{"compound": "Tl2InBr3", "space_group": "Cmcm", "method": "DD-RSH-CAM with spin-orbit coupling", "theoretical band gap E_g [eV]": 2.5}
{"compound": "tantalum vanadium carbide TaV3C4", "space_group": "Pm-3m", "method": "r²SCAN", "theoretical band gap E_g [eV]": 0.0}
{"compound": "AuTeI", "space_group": "P21/c", "method": "HSE06", "theoretical band gap E_g [eV]": 1.4, "measured": "optical gap = 0.9 eV (approximate value, spectral reflectance)"}
{"compound": "Cs2CuSbCl6", "space_group": "Fm-3m", "method": "HSE06", "theoretical band gap E_g [eV]": 1.7, "measured": "Cs2CuSbCl6 (double perovskite, Fm-3m): optical gap = 1.5 eV (film, 298 K, direct, UV-Vis Tauc plot)"}
{"compound": "Mg-Ag compound Mg4Ag3", "space_group": "P63/m", "method": "r²SCAN", "theoretical band gap E_g [eV]": 0.0}
{"compound": "potassium nickel arsenide K2NiAs2", "space_group": "Immm", "method": "GGA-PBE", "theoretical band gap E_g [eV]": 0.0}
{"compound": "CaLu2O4", "space_group": "Cmcm", "method": "HSE06", "theoretical band gap E_g [eV]": 4.8}
{"compound": "CaW2O7", "space_group": "P312", "method": "HSE06", "theoretical band gap E_g [eV]": 6.2}
{"compound": "AgCuSe", "space_group": "C2/m", "method": "HSE06", "theoretical band gap E_g [eV]": 0.0}
{"compound": "alpha-MgH2", "method": "DD-r2SCANH", "theoretical band gap E_g [eV]": 6.2}
{"compound": "scheelite-type HfGeO4", "method": "DD-r2SCANH with spin-orbit coupling", "theoretical band gap E_g [eV]": 7.3}
{"compound": "copper molybdenum oxide Cu3MoO6", "space_group": "P1", "method": "r²SCAN", "theoretical band gap E_g [eV]": 0.6}
{"compound": "Li(NH3)Br", "space_group": "P21", "method": "HSE06", "theoretical band gap E_g [eV]": 5.8}
{"compound": "LiLu2SbO6", "space_group": "P1", "method": "HSE06", "theoretical band gap E_g [eV]": 5.2}
{"compound": "lithium strontium antimonide LiSrSb", "space_group": "Pnma", "method": "HSE06", "theoretical band gap E_g [eV]": 1.2}
{"compound": "KAg2P3", "space_group": "C2/c", "method": "r2SCAN+rVV10", "theoretical band gap E_g [eV]": 0.8}
{"compound": "Ba2OSe", "space_group": "P4/nmm", "method": "r²SCAN", "theoretical band gap E_g [eV]": 2.5}
{"compound": "cesium gold oxide CsAuO2", "space_group": "Cmcm", "method": "DD-r2SCANH with spin-orbit coupling", "theoretical band gap E_g [eV]": 4.8}
{"compound": "Y-Fe-Ir compound YFe3Ir2", "space_group": "P6/mmm", "method": "GGA-PBE", "theoretical band gap E_g [eV]": 0.0}
{"compound": "CsNiO", "space_group": "Cmcm", "method": "r²SCAN", "theoretical band gap E_g [eV]": 0.4}
{"compound": "cesium aluminum iodide CsAlI4", "space_group": "I41/a", "method": "HSE06", "theoretical band gap E_g [eV]": 4.2}
{"compound": "BaV3S6I2", "space_group": "P321", "method": "HSE06", "theoretical band gap E_g [eV]": 0.9}
{"compound": "cesium antimonide Cs3Sb7", "space_group": "R3", "method": "HSEsol", "theoretical band gap E_g [eV]": 1.2}
{"compound": "yttrium thorium tantalum oxide YThTaO6", "space_group": "P1", "method": "HSE06", "theoretical band gap E_g [eV]": 4.9}